Computed values

wurtzite GaN with La on 25% of the cation sites, stress-free, one quasi-random Ga36La12N48 cell, uniform polarization reversal through the layered hexagonal structure; DFT (r2SCAN) (remark: the same calculation in r2SCAN+rVV10 missed its lab check; real films switch at far lower fields); forward-switching intrinsic E_c, from the steepest gradient of the energy–polarization path 33.4 MV/cm; intrinsic coercive field for backward switching, from the steepest slope of the energy path 31.8 MV/cm